Q: What does PET-OMAD-S+D3(BJ) (machine-learned potential) give for Al2Ga2Te2SeS (P3m1)?
A: The c44 is 11.02 GPa, the maximum phonon frequency at Γ (simulation cell) is 411.0 cm^-1, the E_mix (ref. Ga4Te2SeS and Al4Te2SeS, both P3m1) is 29.85 meV atom⁻¹ and the Voigt-Reuss-Hill Poisson ratio ν_VRH is 0.274.

Task: estimate the HSE06+D3(BJ) result for CdZnO2 (P3m1).
Answer: calculated VBM–CBM gap 1.49 eV